Task: estimate the PBE0-D3(BJ)/SMD//B3LYP-D4 result for the aqueous cleavage of the Si-O bond of Si(OH)3-OH by F⁻ (no further explicit waters, etchant at 1 mol/L, associative path) (remark: this method missed its lab check; with so few waters the barrier may be far off).
Answer: Gibbs energy barrier at 25 °C (largest rise from the reactants or any minimum reached first) 59.1 kJ/mol and log10 of the Eyring rate per bond in s⁻¹ (25 °C, 1 mol/L of etchant) 2.4

Q: What does ωB97M-V/C-PCM//B3LYP-D4 give for the aqueous oxidation of the Si-Si bond of SiH(OSiH3)2-SiH3 (a cluster model of silicon's native oxide) by H2O2 with F⁻ (3 more explicit waters, c(etchant) = 1 mol/L, etchant preassembled, oxidation in multiple steps) (remark: this method missed its lab check)?
A: The Gibbs energy barrier at 25 °C (largest rise from the reactants or any minimum reached first) is 70.1 kJ/mol and the log10 of the Eyring rate per bond in s⁻¹ (25 °C, 1 mol/L of preassociated etchant) is 0.5.

Task: estimate the r²SCAN-D4/SMD//B3LYP-D4 result for the aqueous cleavage of the Si-O bond of SiF3-OAl(OH)3⁻ (a cluster model of a silicate of Al) by water (helped by H3PO4) (plus 3 explicit H2O, etchant conc. 1 M, proceeding associatively on a path other than the lowest found) (remark: this method missed its lab check; the metal has fewer neighbors than in many solids, so may react far more easily than its film; the metal may hold too few waters; forms with a further bridge, which can be much lower, were left out).
Answer: Gibbs energy barrier at 25 °C (largest rise from the reactants or any minimum reached first) 42.9 kJ/mol

Task: estimate the ωB97M-V/C-PCM//B3LYP-D4 result for the aqueous cleavage of the In-As bond of In(OH)2(H2O)-AsH2 (a cluster model of InAs) by HF (4 further explicit waters, etchant at 1 mol/L, an alternative to the lowest path found, a path on which the metal first binds the new group) (remark: this method missed its lab check; the metal has fewer neighbors than in many solids, so may react far more easily than its film; the metal may hold too few waters; ωB97M-V's barriers on metals are below measured ones).
Answer: Gibbs energy barrier at 25 °C (largest rise from the reactants or any minimum reached first) 108.4 kJ/mol

Q: What does ωB97M-V/C-PCM//B3LYP-D4 give for F⁻-mediated Si–Si scission of Si(OH)3-Si(SiH3)(GeH3)2 (a cluster representing SiGe) in aqueous medium (microsolvated by 3 extra waters, 1 mol/L etchant, associative route) (remark: this method missed its lab check)?
A: The Gibbs energy barrier at 25 °C (largest rise from the reactants or any minimum reached first) is 42.1 kJ/mol and the log10 of the Eyring rate per bond in s⁻¹ (25 °C, 1 mol/L of etchant) is 5.4.

Q: What does ωB97M-V/C-PCM//B3LYP-D4 give for Sn–O bond cleavage in Sn(OH)2F-OSn(OH)3 (a cluster model of SnO2) by H2O2 in aqueous solution with the reagent's O–O bond left intact (+3 explicit H₂O, c(etchant) = 1 mol/L, metal first coordinates the entering group, alternative to the most favorable path found) (remark: this method missed its lab check; the metal has fewer neighbors than in many solids, so may react far more easily than its film; the metal may hold too few waters; ωB97M-V's barriers on metals are below measured ones; forms with a further bridge, which can be much lower, were left out)?
A: The Gibbs energy barrier at 25 °C (largest rise from the reactants or any minimum reached first) is 72.8 kJ/mol.

Task: estimate the LC-ωPBE-D3(BJ)/SMD//B3LYP-D4 result for aqueous Si–N cleavage in a silicon nitride cluster model (ring SiF2NH(SiH2NH), site SiF2-NH, etchant H3PO4) (microsolvated by 3 extra waters, 1 mol/L etchant, associative route) (remark: this method missed its lab check; ωB97M-V's Si-N barriers are far below those from measured etch rates).
Answer: Gibbs energy barrier at 25 °C (largest rise from the reactants or any minimum reached first) 36.9 kJ/mol and log10 of the Eyring rate per bond in s⁻¹ (25 °C, 1 mol/L of etchant) 6.3

Q: What does PBE0-D3(BJ)/SMD//B3LYP-D4 give for the scission of the Si-N bond of Si(OH)3-NH2 (a Si3N4 model cluster) by HF2⁻ in aqueous solution (no extra explicit H2O, [etchant] = 1 M, alternative associative pathway, not the lowest found) (remark: this method missed its lab check; with so few waters the barrier may be far off; ωB97M-V's Si-N barriers are far below those from measured etch rates)?
A: The Gibbs energy barrier at 25 °C (largest rise from the reactants or any minimum reached first) is 57.4 kJ/mol.

Task: estimate the ωB97M-V/SMD//B3LYP-D4 result for aqueous oxidation of a corner SiF-Si linkage in an H-terminated 10-atom Si cluster that represents the (111) surface, by H2O2 in the presence of HCl (3 more explicit waters, c(etchant) = 1 mol/L, etchant preassembled, oxidation in multiple steps) (remark: this method missed its lab check).
Answer: Gibbs energy barrier at 25 °C (largest rise from the reactants or any minimum reached first) 100.0 kJ/mol and log10 of the Eyring rate per bond in s⁻¹ (25 °C, 1 mol/L of preassociated etchant) -4.7

Task: estimate the PBE0-D3(BJ)/SMD//B3LYP-D4 result for the aqueous cleavage of the Si-O bond of Si-OH at a corner of the cube Si8O12, whose other corners bear H (a cluster model of SiO2) by HF2⁻ (3 further explicit waters, etchant at 1 mol/L, associative path) (remark: this method missed its lab check).
Answer: Gibbs energy barrier at 25 °C (largest rise from the reactants or any minimum reached first) 62.6 kJ/mol and log10 of the Eyring rate per bond in s⁻¹ (25 °C, 1 mol/L of etchant) 1.8

Q: What does PBE0-D3(BJ)/SMD//B3LYP-D4 give for the aqueous cleavage of the Si-O bond of Si(OH)3-OAl(OH)3⁻ (a cluster model of a silicate of Al) by HF with H3O⁺ (3 extra explicit H2O, [preassociated etchant] = 1 M, associative alternative to the lowest-energy path found) (remark: this method missed its lab check; the metal has fewer neighbors than in many solids, so may react far more easily than its film; the metal may hold too few waters; forms with a further bridge, which can be much lower, were left out)?
A: The Gibbs energy barrier at 25 °C (largest rise from the reactants or any minimum reached first) is 53.6 kJ/mol.

Q: What does r²SCAN-D4/SMD//B3LYP-D4 give for aqueous-phase Hf–O bond scission in the cluster model Hf(OH)3–OY(OH)2(H2O) of doped or mixed HfO2, etchant H2O2 with its O–O bond unbroken (+3 explicit H₂O, c(etchant) = 1 mol/L, metal first coordinates the entering group, alternative to the most favorable path found) (remark: this method missed its lab check; the metal has fewer neighbors than in many solids, so may react far more easily than its film; the metal may hold too few waters; ωB97M-V's barriers on metals are below measured ones; forms with a further bridge, which can be much lower, were left out)?
A: The Gibbs energy barrier at 25 °C (largest rise from the reactants or any minimum reached first) is 59.9 kJ/mol.

Q: What does r²SCAN-D4/SMD//B3LYP-D4 give for Ge–N bond scission in GeF3-NHGe(OH)3 (oxidized Ge nitride surface cluster) by aqueous H2O2 with retention of the O–O bond (microsolvated by 3 extra waters, 1 mol/L etchant, associative route) (remark: this method missed its lab check; rough, as its top isn't a saddle)?
A: The Gibbs energy barrier at 25 °C (largest rise from the reactants or any minimum reached first, even off the path) is 49.5 kJ/mol and the log10 of the Eyring rate per bond in s⁻¹ (25 °C, 1 mol/L of etchant) is 4.1.

Q: What does ωB97M-V/C-PCM//B3LYP-D4 give for HF2⁻-mediated Si–Ge bond scission in the SiGe model cluster Si(GeH3)(SiH3)(OH)-GeH3 in water (microsolvated by 3 extra waters, 1 mol/L etchant, associative route) (remark: this method missed its lab check; ωB97M-V's barriers for Ge and SiGe are far above those from measured etch rates)?
A: The Gibbs energy barrier at 25 °C (largest rise from the reactants or any minimum reached first) is 55.4 kJ/mol and the log10 of the Eyring rate per bond in s⁻¹ (25 °C, 1 mol/L of etchant) is 3.1.

Q: What does PBE0-D3(BJ)/SMD//B3LYP-D4 give for the splitting of Ti(OH)3-OTi(OH)3 (model cluster for TiO2) at its Ti–O bond by aqueous HF with two etchant molecules taking part (route starting with metal binding of the new group, in 1 M pre-associated etchant with 3 extra explicit solvent waters) (remark: this method missed its lab check; the metal has fewer neighbors than in many solids, so may react far more easily than its film; the metal may hold too few waters; ωB97M-V's barriers on metals are below measured ones; forms with a further bridge, which can be much lower, were left out)?
A: The Gibbs energy barrier at 25 °C (largest rise from the reactants or any minimum reached first) is 46.7 kJ/mol and the log10 of the Eyring rate per bond in s⁻¹ (25 °C, 1 mol/L of preassociated etchant) is 4.6.

Task: estimate the r²SCAN-D4/SMD//B3LYP-D4 result for the aqueous cleavage of the Si-Si bond of SiH2-SiH2 in the ring SiH2(SiH2)4 (a cluster model of amorphous silicon) by HF (3 extra explicit H2O, [etchant] = 1 M, direct route, no adduct) (remark: this method missed its lab check).
Answer: Gibbs energy barrier at 25 °C (largest rise from the reactants or any minimum reached first) 102.7 kJ/mol and log10 of the Eyring rate per bond in s⁻¹ (25 °C, 1 mol/L of etchant) -5.2

Q: What does LC-ωPBE-D3(BJ)/SMD//B3LYP-D4 give for aqueous Si-N bond scission in Si(NH2)2F-N(SiH3)2 (a cluster representing silicon nitride) by H3PO4 in the presence of H3O⁺ (3 additional explicit water molecules, 1 M preassociated etchant, associative pathway) (remark: this method missed its lab check; probably overstates the barrier, as another protonated group would leave first; ωB97M-V's Si-N barriers are far below those from measured etch rates)?
A: The Gibbs energy barrier at 25 °C (largest rise from the reactants or any minimum reached first) is 27.5 kJ/mol and the log10 of the Eyring rate per bond in s⁻¹ (25 °C, 1 mol/L of preassociated etchant) is 8.0.

Q: What does ωB97M-V/C-PCM//B3LYP-D4 give for the aqueous cleavage of the Si-O bond of Si(CH3)2-O in the ring Si(CH3)2O(SiH2O) (a cluster model of a low-k organosilicate) by H3PO4 (3 further explicit waters, etchant at 1 mol/L, associative path) (remark: this method missed its lab check)?
A: The Gibbs energy barrier at 25 °C (largest rise from the reactants or any minimum reached first) is 56.2 kJ/mol and the log10 of the Eyring rate per bond in s⁻¹ (25 °C, 1 mol/L of etchant) is 2.9.

Task: estimate the PBE0-D3(BJ)/SMD//B3LYP-D4 result for HF-induced splitting of GaCl2(H2O)-OGa(OH)2(H2O) (Ga2O3 model cluster) at its Ga–O bond with H3O⁺ as co-reactant under aqueous conditions (route starting with metal binding of the new group, in 1 M pre-associated etchant with 3 extra explicit solvent waters) (remark: this method missed its lab check; rough, as its top isn't a saddle; the metal has fewer neighbors than in many solids, so may react far more easily than its film; the metal may hold too few waters; ωB97M-V's barriers on metals are below measured ones; forms with a further bridge, which can be much lower, were left out).
Answer: Gibbs energy barrier at 25 °C (largest rise from the reactants or any minimum reached first) 27.3 kJ/mol and log10 of the Eyring rate per bond in s⁻¹ (25 °C, 1 mol/L of preassociated etchant) 8.0

Q: What does PBE0-D3(BJ)/SMD//B3LYP-D4 give for Si–O bond cleavage in Si(OH)2F-OSiH3 (a cluster model of SiO2) by HF in aqueous solution (plus 4 explicit H2O, etchant conc. 1 M, proceeding associatively on a path other than the lowest found) (remark: this method missed its lab check)?
A: The Gibbs energy barrier at 25 °C (largest rise from the reactants or any minimum reached first) is 48.9 kJ/mol.

Task: estimate the LC-ωPBE-D3(BJ)/SMD//B3LYP-D4 result for the cleavage of the Ga–N bond by aqueous F⁻ in the GaF2(H2O)-NHGa(OH)2(H2O) cluster model of GaN (3 added explicit waters, c(etchant) = 1 mol/L, via initial addition of the new group to the metal) (remark: this method missed its lab check; the metal has fewer neighbors than in many solids, so may react far more easily than its film; the metal may hold too few waters; ωB97M-V's barriers on metals are below measured ones; forms with a further bridge, which can be much lower, were left out).
Answer: Gibbs energy barrier at 25 °C (largest rise from the reactants or any minimum reached first) 59.5 kJ/mol and log10 of the Eyring rate per bond in s⁻¹ (25 °C, 1 mol/L of etchant) 2.4

Task: estimate the ωB97M-V/SMD//B3LYP-D4 result for the aqueous cleavage of the Si-O bond of Si(CH3)(OH)2-OSiH3 (a cluster model of a low-k organosilicate) by H3PO4 (2 further explicit waters, etchant at 1 mol/L, associative path) (remark: this method missed its lab check).
Answer: Gibbs energy barrier at 25 °C (largest rise from the reactants or any minimum reached first) 79.4 kJ/mol, log10 of the Eyring rate per bond in s⁻¹ (25 °C, 1 mol/L of etchant) -1.1 and log10 of the second-order Eyring rate constant per bond in L mol⁻¹ s⁻¹ (25 °C, dilute limit) -1.1

Task: estimate the LC-ωPBE-D3(BJ)/SMD//B3LYP-D4 result for aqueous Si-O bond breaking by two HF etchant molecules in the Si(OSiH3)(CH3)2-OSiH3 cluster model of low-k carbon-doped oxide (3 extra explicit H2O, [preassociated etchant] = 1 M, associative alternative to the lowest-energy path found) (remark: this method missed its lab check).
Answer: Gibbs energy barrier at 25 °C (largest rise from the reactants or any minimum reached first) 82.7 kJ/mol

Q: What does ωB97M-V/C-PCM//B3LYP-D4 give for the aqueous cleavage of the Nb-N bond of NbO(OH)2-NHNbO(OH)2 (a cluster model of the oxidised surface of a nitride of Nb) by water (3 further explicit waters, in pure water, hydrolysis) (remark: this method missed its lab check; the metal has fewer neighbors than in many solids, so may react far more easily than its film; the metal may hold too few waters; ωB97M-V's barriers on metals are below measured ones; forms with a further bridge, which can be much lower, were left out)?
A: The Gibbs energy barrier at 25 °C (largest rise from the reactants or any minimum reached first) is 31.1 kJ/mol and the log10 of the Eyring rate per bond in s⁻¹ (25 °C, in pure water) is 7.3.